RbCo3O6 in C2/m, (010) in-plane biaxial strain of +2% by PBEsol+SOC -> average DOS within approximately ±0.2 eV of the Fermi level 0.671 states/eV per atom, maximum local spin moment 0.546 μ_B, largest orbital moment magnitude on any atom 0.065 μ_B
Nb6Mg3Ag in Amm2 by HSEsol+SOC -> average DOS within approximately ±0.2 eV of the Fermi level 0.577 states/eV per atom
Ti2MoGe2 in P4/mbm by HSE06 -> average DOS within approximately ±0.2 eV of the Fermi level 0.261 states/eV per atom, second-order elastic constant C13 98.86 GPa, second-order elastic constant C33 259.6 GPa, second-order elastic constant C44 122.0 GPa
In3As2Sb in P-3m1, -2.4% [0001] uniaxial strain by AM05 -> average DOS within approximately ±0.2 eV of the Fermi level 0.475 states/eV per atom
NbTe3 in Cmcm by HSE06 -> average DOS within approximately ±0.2 eV of the Fermi level 0.337 states/eV per atom
Hf2VSe6 in C2/m by r²SCAN+D3(BJ) -> average DOS within approximately ±0.2 eV of the Fermi level 0.370 states/eV per atom, spin polarization P close to the Fermi level 69.10 %, maximum local spin moment 1.393 μ_B
Ti2Ag in Cmmm by mTASK -> average DOS within approximately ±0.2 eV of the Fermi level 0.628 states/eV per atom, spin polarization P close to the Fermi level 11.70 %, maximum local spin moment 1.486 μ_B
SrCd2Sn2 in P2_1/m, constrained to the SrZn2Sn2 lattice by r²SCAN -> average DOS within approximately ±0.2 eV of the Fermi level 0.156 states/eV per atom, VRH shear modulus G 28.12 GPa, Young's modulus E in the Hill approximation 76.38 GPa, isotropic Poisson ratio (VRH) 0.358, longitudinal acoustic velocity (polycrystalline average) 4.116 km/s, isotropic aggregate V_S 1.935 km/s